First-principles data

formula; case; method; remark; result
amorphous In-Zn-O with In:Zn = 2:1; In atom (bonded to 6 O at 2.11 to 2.27 Å), no defects, quench #4; r²SCAN; "such values missed their lab check, which had only other elements; a learned potential made the glass"; "QCC C_Q for In-115 172 MHz; EFG asymmetry parameter η 0.48"
amorphous InGaZnO₄ (a-InGaZnO₄); "In atom (bonded to 5 O; 3.58 Å from the defect) at an O vacancy holding one H (charge -1; as H on metal; the missing O was bonded to 3 In and 1 Zn; nearest metals In at 1.7 Å, Zn at 1.7 Å, In at 2.1 Å, In at 2.5 Å and Ga at 3.6 Å)"; LAK on r2SCAN geometries; "such values missed their lab check, which had only other elements; a learned potential made the glass; it may ionize in a larger cell; metals trap two of the electrons, and in HSE06 such forms are almost never as stable as charge +1"; QCC C_Q for In-115 218 MHz
amorphous In-Zn-O with In:Zn = 5:1; In atom (bonded to 6 O at 2.06 to 2.46 Å), no defects, quench #3; r²SCAN; "such values missed their lab check, which had only other elements; a learned potential made the glass"; "QCC C_Q for In-115 295 MHz; EFG asymmetry parameter η 0.85"
amorphous indium gallium zinc oxide with an atomic ratio of In:Ga:Zn = 4:1:1; "In atom (bonded to 5 O; to 6 O without the defect; 2.76 Å from the defect) at an O vacancy holding one H (charge +1; as H on metal; the missing O was bonded to 4 In; nearest metals In at 2.1 Å, In at 2.2 Å, In at 2.3 Å, In at 2.8 Å and In at 3.8 Å)"; HSE06 on r2SCAN geometries; "such values missed their lab check, which had only other elements; a learned potential made the glass"; QCC C_Q for In-115 -201 MHz
amorphous In-Ga-Zn oxide (In:Ga:Zn = 3:1:1); "In atom (bonded to 5 O and 1 H; to 5 O without the defect; 2.08 Å from the defect) at an O vacancy holding two H (charge 0; as two H on metals; the missing O was bonded to 3 In and 1 Zn; nearest metals In at 2.1 Å, In at 2.1 Å, Zn at 2.3 Å, In at 2.5 Å and Zn at 2.9 Å)"; r²SCAN; "such values missed their lab check, which had only other elements; a learned potential made the glass"; "QCC C_Q for In-115 -198 MHz; EFG asymmetry parameter η 0.36"
amorphous In₂O₃ (a-In₂O₃); "In atom (bonded to 5 O; 3.99 Å from the defect) at interstitial H (charge +1; as a hydroxyl; nearest metals In at 2.4 Å, In at 2.7 Å, In at 2.7 Å, In at 2.8 Å and In at 2.8 Å)"; LAK on r2SCAN geometries; "such values missed their lab check, which had only other elements; a learned potential made the glass"; QCC C_Q for In-115 -154 MHz
amorphous indium gallium zinc oxide with an atomic ratio of In:Ga:Zn = 5:1:6; "In atom (bonded to 5 O; 3.80 Å from the defect) at interstitial H (charge -1; as H on metal; nearest metals Zn at 1.6 Å, In at 2.0 Å, Zn at 2.4 Å, Zn at 2.6 Å and Zn at 3.2 Å)"; LAK on r2SCAN geometries; "such values missed their lab check, which had only other elements; a learned potential made the glass; usually not the lowest form at this charge; includes a lasting rearrangement of the glass"; QCC C_Q for In-115 -233 MHz
amorphous indium gallium zinc oxide with an atomic ratio of In:Ga:Zn = 10:1:1; "In atom (bonded to 5 O; 3.82 Å from the defect) at an O vacancy holding one H (charge +1; as H on metal; the missing O was bonded to 2 In and 1 Ga; nearest metals In at 1.8 Å, In at 2.2 Å, Ga at 2.8 Å, In at 3.2 Å and In at 3.6 Å)"; LAK on r2SCAN geometries; "such values missed their lab check, which had only other elements; a learned potential made the glass"; QCC C_Q for In-115 -194 MHz